DFT results

Q: What does ωB97M-V/SMD//B3LYP-D4 with no outer waters give for the monocation [In(C5H7O2)(OH)(H2O)3]⁺ in water solution (octahedral, singlet, ligand bound by 2 carbonyl O; ligand, in any protonation state: acetylacetonate)?
A: The intrinsic atomic orbital (IAO) charge of the In atom is 1.61 e, the intrinsic atomic orbital charge on the acetylacetonate ligand is -0.48 e, the IAO group charge averaged over the water ligands is 0.16 e, the sum of IAO atomic charges over the OH ligand is -0.61 e and the most positive IAO partial charge among the hydrogen atoms is 0.438 e.